DFT results

Within HSE06, CaNdGa3O7 in P2_1 is found to have a formation energy of -2.5 eV per atom.
Li3TaSe4 in C2/c was studied in r2SCAN+rVV10, where its density equals 5.48 g/cm³, its energy above competing phases equals -19 meV/atom and its cohesive energy equals 4.17 eV/atom.
perovskite SrIrO3 was studied in r²SCAN, where its volume equals 12 Å³ per atom.
the ordered Mg0.75Zn0.25Te(110) surface in P-43m (against: water) was studied in r2SCAN+rVV10, where its semilocal ionisation energy equals 5.95 eV and its semilocal electron affinity equals 3.55 eV.
the Ti3Co4Be7Si(10-14) surface in R-3m was studied in r²SCAN, where its surface energy equals 2.4 J/m².
Within r²SCAN, PbMg8Si7F48 in P1 is found to have a volume of 11 Å³ per atom.
Within r2SCAN+U, CuTcO4 in Fd-3m is found to have a volume of 13 Å³ per atom.
Ca2Lu2Si2O9 in P21/c was studied in r²SCAN, where its density equals 5.32 g/cm³, its energy above competing phases equals 9 meV/atom and its cohesive energy equals 6.63 eV/atom.
Within HSE06, PbH6C2P2O6 in P6_3 is found to have a calculated band gap of 4.4 eV.
Cu2In2Se3S in C2 was studied in r²SCAN, where its volume equals 24 Å³ per atom.
Within HSE06, alpha-ZnC2O4·2H2O is found to have a calculated band gap of 5.1 eV.
A (101)-oriented surface of CrSi2 (chromium disilicide) in I4/mmm (no spin) was studied in r²SCAN, where its surface energy equals 2.5 J/m².